Simulation summary

Crystal & Space group & System & Functional & Remark & Result \\
\hline
Sb4AlNAs4 & I-4, tetragonal & +1% uniaxial strain along [110], other dimensions held & GGA-PBEsol & - & density of states within about 0.2 eV of the Fermi level 0.196 states/eV per atom; energy relative to the unstrained cell 0.427 meV/atom; uniaxial stress, positive in tension 0.618 GPa \\
CoPd5 & P-62m, hexagonal & - & LDA & - & density of states within about 0.2 eV of the Fermi level 1.463 states/eV per atom; spin polarisation near the Fermi level -68.01 %; largest spin moment on one atom 2.098 μB \\
Y2Ru2Zn & Immm, orthorhombic & - & WC & - & density of states within about 0.2 eV of the Fermi level 0.834 states/eV per atom \\
RuCu3Al4 & P4/mmm, tetragonal & - & HSE & - & density of states within about 0.2 eV of the Fermi level 0.185 states/eV per atom \\
Mg2Sc2Ir4B & I4/mmm, tetragonal & - & r²SCAN & - & density of states within about 0.2 eV of the Fermi level 0.246 states/eV per atom \\
SrZn4Si3 & P4/mmm & on the lattice of CaZn4Si3 & optB88-vdW & - & density of states within about 0.2 eV of the Fermi level 0.214 states/eV per atom \\
Ca2MgPd2 & Immm, orthorhombic & - & GGA-PBEsol & - & density of states within about 0.2 eV of the Fermi level 0.417 states/eV per atom \\
PdAg & Pm-3m, cubic & - & HSE & doubtful & density of states within about 0.2 eV of the Fermi level 0.169 states/eV per atom \\
TiAl3-type NbGa3 & - & +1.6% uniaxial strain along [001], other dimensions held & r²SCAN & - & density of states within about 0.2 eV of the Fermi level 0.144 states/eV per atom; Drude plasma energy (in the basal plane) 2.061 eV; resistivity times mean free path, ρλ (mean over directions) 50.69 10⁻¹⁶ Ω m²; resistivity times mean free path, ρλ (in the basal plane) 59.41 10⁻¹⁶ Ω m²; resistivity times mean free path, ρλ (along c) 39.18 10⁻¹⁶ Ω m²; energy relative to the unstrained cell 3.321 meV/atom \\
Sr2IrRuFe2Ge4 & C222, orthorhombic & - & GGA-PBEsol & - & density of states within about 0.2 eV of the Fermi level 0.798 states/eV per atom; spin polarisation near the Fermi level -56.40 %; largest spin moment on one atom 1.314 μB \\
BaCuGe2 & R-3m, rhombohedral & on the lattice of BaPdGe2 & AM05 & doubtful: the average over energy may be far from the value at the Fermi level itself, and can even change the other way & density of states within about 0.2 eV of the Fermi level 0.487 states/eV per atom \\
Hf3ZrCN3 & Pm-3m & - & PBEsol+SOC & - & density of states within about 0.2 eV of the Fermi level 0.281 states/eV per atom \\
Li6InSn & P-6m2, hexagonal & on the lattice of Mg6InSn & AM05 & - & density of states within about 0.2 eV of the Fermi level 0.460 states/eV per atom \\
GeHf2Te3 & P-3m1, trigonal & - & HLE17 & - & density of states within about 0.2 eV of the Fermi level 0.803 states/eV per atom \\
Sr2Co2GaGe & P4mm, tetragonal & on the lattice of Sr2Ir2GaGe & GGA-PBEsol & - & density of states within about 0.2 eV of the Fermi level 0.774 states/eV per atom; spin polarisation near the Fermi level 26.87 %; largest spin moment on one atom 0.384 μB \\
Zr2CoIr3In2 & C222, orthorhombic & +1% biaxial strain in the (010) plane & LDA & - & density of states within about 0.2 eV of the Fermi level 0.382 states/eV per atom \\
HgSnSe & Cmme & at 6 GPa & OFR2 & - & density of states within about 0.2 eV of the Fermi level 0.140 states/eV per atom \\
Fe4Ni5 & I4/mmm, tetragonal & - & r2SCAN+rVV10 & - & density of states within about 0.2 eV of the Fermi level 0.863 states/eV per atom; spin polarisation near the Fermi level -68.61 %; largest spin moment on one atom 3.035 μB \\
Al5Ge & Cmmm, orthorhombic & - & WC & - & density of states within about 0.2 eV of the Fermi level 0.399 states/eV per atom \\
Ir7Al & Fm-3m & - & OFR2 & - & density of states within about 0.2 eV of the Fermi level 0.760 states/eV per atom \\
HfTiN2 & Pmma & - & r²SCAN & - & density of states within about 0.2 eV of the Fermi level 0.329 states/eV per atom \\
NbTiCN & R3m & - & GGA-PBEsol & - & density of states within about 0.2 eV of the Fermi level 0.338 states/eV per atom; mean Fermi velocity 6.464 10⁵ m/s \\
Ti2Mo2C3 & I4/mmm, tetragonal & - & GGA-PBEsol & - & density of states within about 0.2 eV of the Fermi level 0.528 states/eV per atom; shear modulus (Hill average) 154.2 GPa; Young's modulus (Hill average) 387.2 GPa; elastic constant C11 583.5 GPa; elastic constant C12 136.0 GPa; elastic constant C13 118.5 GPa \\
Pd5Ge & C2/m & - & HSE & - & density of states within about 0.2 eV of the Fermi level 0.379 states/eV per atom \\
Hf2Sn & I4/mcm, tetragonal & - & OFR2 & - & density of states within about 0.2 eV of the Fermi level 0.393 states/eV per atom \\
Ti2CuPdGa2 & P-6m2, hexagonal & - & TM & - & density of states within about 0.2 eV of the Fermi level 0.785 states/eV per atom \\
NbNi2 & P6/mmm, hexagonal & - & GGA-PBEsol & - & density of states within about 0.2 eV of the Fermi level 1.346 states/eV per atom; mean Fermi velocity 3.187 10⁵ m/s \\
MgZrRuRh & P4mm, tetragonal & - & TM & - & density of states within about 0.2 eV of the Fermi level 0.425 states/eV per atom; mean Fermi velocity 5.367 10⁵ m/s \\
Ge3Sn6C & R3m, rhombohedral & at 6 GPa & LDA & - & density of states within about 0.2 eV of the Fermi level 0.130 states/eV per atom \\
Ti2TaPd3Ge3 & Amm2, orthorhombic & - & HSE & - & density of states within about 0.2 eV of the Fermi level 0.328 states/eV per atom \\
AuZn4 & I4/mmm, tetragonal & - & r2SCAN+SOC & - & density of states within about 0.2 eV of the Fermi level 0.233 states/eV per atom \\
AgIn & C2/m, monoclinic & - & HSE & - & density of states within about 0.2 eV of the Fermi level 0.274 states/eV per atom; mean Fermi velocity 13.73 10⁵ m/s \\